DFT results

Calculations on the reaction Ni(PF3)4(g) + SiH3CH3(g) → NiSi(s) + 4 PF3(g) + H2(g) + CH4(g) with rev-vdW-DF2 (remark: this method missed its lab check, putting depositions too far uphill) yield a reaction free energy at 200 °C with each gas at 1 bar of -2.53 eV, a reaction free energy at 300 °C with each gas at 1 bar of -3.10 eV and a reaction free energy at 400 °C with each gas at 1 bar of -3.66 eV.
Calculations on the overall reaction Ni(PF₃)₄(g) + 1/2 (AlI₃)2(g) + 3/2 H₂(g) -> NiAl(s) + 4 PF₃(g) + 3 HI(g) with rev-vdW-DF2 (remark: this method missed its lab check, putting depositions too far uphill) yield a reaction free energy at 200 °C with each gas at 1 bar of 0.43 eV, a reaction free energy at 300 °C with each gas at 1 bar of -0.20 eV and a reaction free energy at 400 °C with each gas at 1 bar of -0.82 eV.
Calculations on the reaction 1/2 [Cu(iPr-amd)]2(g) + 3 AlH3(N(CH3)3)(g) → CuAl2(s) + AlH2(iPr-amd)(g) + 3 N(CH3)3(g) + 7/2 H2(g) (iPr-amd: N,N'-diisopropylacetamidinate) with optB88-vdW//rev-vdW-DF2 (remark: this method missed its lab check, putting depositions too far uphill) yield a reaction free energy at 200 °C with each gas at 1 bar of -3.75 eV, a reaction free energy at 300 °C with each gas at 1 bar of -4.25 eV and a reaction free energy at 400 °C with each gas at 1 bar of -4.77 eV.